| Crystal | Symmetry | System | Theory | Remark | Result |
|---|---|---|---|---|---|
| amorphous indium zinc oxide with an atomic In:Zn ratio of 5:1 | - | O atom (neighbours In at 2.10 Å (which has 5 O), In at 2.11 Å (5 O), In at 2.14 Å (5 O); 1.68 Å from the defect) at an O vacancy (charge +2; the missing O was bonded to 3 In and 1 Zn; nearest metals In at 2.2 Å, In at 2.3 Å, Zn at 2.7 Å, In at 2.7 Å and In at 3.4 Å) | HSE06 ΔSCF on r2SCAN geometries | not checked against measurements; a learned potential made the glass; without the cell's charged background, about 0.2 eV higher per unit of positive charge | oxygen 1s core-level binding energy minus its mean value in the film without defects 0.22 eV |
| protolytic elimination of HF from PtF₅I + HI to form PtF₄I₂ in the gas phase | - | - | ωB97X-D3(BJ) | - | internuclear separation of the reacting Pt–F bond in the first reactant 1.87 Å; Mayer bond order of the first reactant's reacting platinum–fluorine bond 0.84; Pt Hirshfeld charge (first reactant) 0.81 e; internuclear distance of the reacting H–I bond in the second reactant 1.61 Å; Mayer's bond order for the reacting hydrogen-iodine bond in the second-listed reactant 0.99 |
| cubic zirconium(III) nitride | Fm-3m, #225 | interstitial P diffusion, at the rate-limiting saddle point for three-dimensional migration, P adjacent to 2 N and 2 Zr, while at equilibrium P replaces one N and pushes it off its site | r²SCAN | - | QTAIM atomic charge q(P) -0.07 e; P Bader volume 12.1 Å^3 |
| Ir(C₂H₄)(acac)(ads) → Ir(C₂H₄)(ads) + acac(ads) on Ir(100) | - | acac: acetylacetonate | rev-vdW-DF2 | this method puts whole depositions too far uphill | energy of reaction with all species adsorbed separately -0.17 eV |
| alpha-Al₂O₃(1-102) bearing 4.1 terminal OH/nm² and 4.1 bridging OH/nm² | - | etch step *Al + *OH + HF(g) + NH3(g) → *Al-F + H2O(g) + NH3(g) (HF turning OH into H2O, with NH3 as the proton's relay), 1.22 nm² surface cell | r2SCAN+rVV10 | - | outward surface dipole change per cell from before to after the step, with any gas-phase product removed -0.26 e Å |
| bare (0001) β-Si₃N₄ | - | F atom (bonded to C; one of 3 alike) of intact adsorbed CF4, at a coverage of 0.67/nm² | HSE06 ΔSCF on r2SCAN+rVV10 geometries | its lab check passed, but had no case like this; the surface is metastable, as it has a lower form; at best metastable, as a reacted form is lower; less sure, as electrons probably drifted into a level that the hole pulls down | BE(F 1s) relative to E_vac of the surface prior to adsorption (single-line experimental calibration) 695.82 eV |
| non-crystalline In–Ga–Zn oxide with [In]:[Ga]:[Zn] = 5:1:6 | - | Zn atom (neighbours O at 1.91, 1.93, 1.95 and 2.05 Å; nearest metal Ga at 3.00 Å; 3.68 Å from the defect) at interstitial H (charge +1; as a hydroxyl; nearest metals Zn at 2.4 Å, Ga at 2.5 Å, In at 2.7 Å, In at 2.7 Å and In at 3.0 Å) | r²SCAN | not checked against measurements; a learned potential made the glass; includes a lasting rearrangement of the glass; without the cell's charged background, about 0.2 eV higher per unit of positive charge; with the core hole its sign may differ | initial-state Zn 1s core-level shift (CLS) from the mean Zn binding energy in the defect-free film -0.32 eV; initial-state Zn 1s core-level binding energy shift relative to the same atom in the defect-free structure 0.17 eV |
| a free-standing (001) film of 6 cation layers cut from antipolar orthorhombic (Pbca) Hf0.5Zr0.5O2 | - | indexed on a 10.0 × 5.2 × 5.1 Å cell, Hf and Zr in alternate planes, bare, doped with 1 Si for Hf per 53 Å² cell, dopants in the middle layers | r2SCAN+rVV10 | not checked against measurements | effective coordination number averaged over Si sites 4.9; avg. bond length (Si) 1.778 Å; average q_Bader(Si) 3.20 e; mean change in the vectors of bonds distant from the dopant sites 0.05 Å |
| cubic aluminium antimonide | F-43m, #216 | Sb vacancy, q = +1, without phonon-carrier scattering | r2SCAN + T-matrix and Boltzmann transport | this method missed its lab check on dopants that give free carriers; the defect's scattering is probably a little low; rough, as it's largely extrapolated to long waves; a lower structure may have been missed; this charge state may not be the stable one | lattice thermal conductivity at 300 K for a defect concentration of 1 × 10²¹ cm⁻³ 4.36 W/(m·K) |
| HfO₂ in the tetragonal P42/nmc phase with 9.38% aluminum and 9.38% phosphorus substitution on the cation sublattice | - | zero pressure, one Hf₂₆Al₃P₃O₆₄ SQS | r2SCAN+rVV10 | this method missed its lab check; the tetragonal cell is distorted, and is tetragonal only on average | energy relative to the m-phase 0.5 meV per formula unit |
| atomic H on the N-terminated ε-TaN(10-11) surface | - | lowest-energy site at a coverage of 1.2 H/nm² | rev-vdW-DF2 | - | maximum displacement of the host atoms 0.04 Å; strain energy in the host matrix 0.05 eV |
| layered hexagonal phase of AlN containing magnesium at 16.7% and titanium at 16.7% of the cation sites, constrained to stay flat | - | εxx = εyy = 0% referred to the wurtzite phase's (0001) plane, one SQS realization, Al₃₂Mg₈Ti₈N₄₈ | r²SCAN | not checked against measurements | energy relative to the wz film 261.7 meV per formula unit |
| zinc-blende GaP | F-43m | Mg on Ga's site next to a vacancy of P, charge 0 | r²SCAN | such values missed their lab check, which had only other elements; one k-point can split like atoms by about 0.3 eV | initial-state contribution to the Ga 2p XPS binding-energy shift from the pristine crystal, averaged over 2 atoms 2.6 Å from the defect centre 0.59 eV; phosphorus 2p initial-state core-level shift (CLS) in binding energy with respect to the pristine crystal, for the one atom with the lower value among 2 inequivalent types 3.1 Å from the center of the defect -0.64 eV; initial-state P 2p core-level binding energy shift relative to the pristine crystal, averaged over 2 atoms at 3.1 Å from the defect center (higher value of 2 inequivalent site types at that distance) -0.54 eV; initial-state Ga 2p core-level binding energy shift relative to the pristine crystal for an atom 3.1 Å from the defect center 0.82 eV; phosphorus 2p initial-state chemical shift in binding energy, referenced to the perfect lattice and averaged over the 2 atoms in the lower-valued of 2 distinct sets lying 3.9 Å from the centre of the defect 0.01 eV; initial-state P 2p core-level binding energy shift relative to the pristine crystal, averaged over 2 atoms at 3.9 Å from the defect center (higher value of 2 inequivalent site types at that distance) 0.11 eV |
| gaseous AlCl3(NHMe2) | - | name: trichloro(dimethylamine)aluminium | binary-encounter-Bethe (BEB) theory on G0W0 levels//ωB97X-D3(BJ) | not checked against measurements | k_ion (Maxwellian electrons, kBT = 2 eV) 3.7e-16 m³/s; k_ion (Maxwellian electrons, kBT = 3 eV) 3.7e-15 m³/s; k_ion (Maxwellian electrons, kBT = 5 eV) 2.7e-14 m³/s; k_ion (Maxwellian electrons, kBT = 10 eV) 1.5e-13 m³/s |
| amorphous SiO₂ with 4.1 OH/nm² | - | gain peak (mostly the umbrella of CH3 bonded to C) in the infrared difference spectrum (after less before, reacting groups only, field normal to the surface, 20 cm-1 line width) of the step O-H* + O-Si(nPr)Cl2* → (O)2Si(nPr)Cl* + HCl (earlier: Si(nPr)Cl3 binds at O-H and loses Cl as HCl), cell area 1.5 nm² | r2SCAN+rVV10 | such values missed their lab check in r2SCAN+rVV10; one small patch, and a learned potential made the glass; the product may have lower forms | harmonic vibrational frequency 1396 cm⁻¹ |
| step Rh(acac)(CO)₂* → Rh(CH₃C(O)CHC(CH₂)O)(CO)₂* + H* on the (111) surface of rhodium precovered with 7.6 CO species per square nanometre | - | 1.57 nm² cell, acac: acetylacetonate | harmonic transition-state theory on RPBE//rev-vdW-DF2 | the barrier may be far too high, as the path may not begin at the reactant's lowest pose; may be too fast, as any rise to the separated fragments isn't counted | log10 of the reactive sticking coefficient at 300 °C, neglecting site blocking by the layer -30.5 |